Calculated properties

V2ScB6 in P6/mmm, No. 191, vanadium-site Mn (Mn_{V}), sublattice concentration 1/12 | r²SCAN+rVV10 (remark: doubtful) | spin polarization near E_F 2.73 % | net spin magnetisation per cell 4.611 Bohr magnetons | highest spin moment of any atom 3.244 Bohr magnetons
cubic Laves phase Pt2Eu, Pt-site Fe (Fe_{Pt}), sublattice concentration 1/16 | PBEsol | spin polarization near E_F 77.23 % | net spin magnetisation per cell 57.34 Bohr magnetons | highest spin moment of any atom 6.766 Bohr magnetons
NiBiF6 in R-3, No. 148 | LDA (remark: doubtful) | spin polarization near E_F -42.10 %
CoFe2Mn(110) surface in Pmm2, No. 25, 5.7-Å-thick slab | r²SCAN (remark: doubtful) | spin polarization near E_F -54.76 %